Calculated properties

tetragonal Mo2Ti2CN (I-4m2, no. 119), at a pressure of 12 GPa by r2SCAN -> change in volume -5.883 %
tetragonal gadolinium cobalt silver boride GdCoAgB2 (I-4m2, no. 119), at a pressure of 4 GPa by PBEsol -> change in volume -2.297 %
hexagonal Zn2ScSe3F (P-6m2, no. 187), at a pressure of 8 GPa by r2SCAN -> change in volume -7.109 %
Cd3Hg2Te5 (R3m), at 1 GPa by PBE -> change in volume -2.656 %
Sn2ZnO3 (P4/nmm), at 0.5 GPa by r2SCAN+D3(BJ) -> change in volume -1.291 %
ZrTiSi2 (Pmm2), at 5 GPa by PBE -> change in volume -4.116 %
MnFeTi2O6 (R3), at 1.5 GPa by PBEsol -> change in volume -0.851 %
tetragonal strontium titanium tin oxide Sr2TiSnO6 (P4/mmm, no. 123), at a pressure of 8 GPa by r2SCAN -> change in volume -4.047 %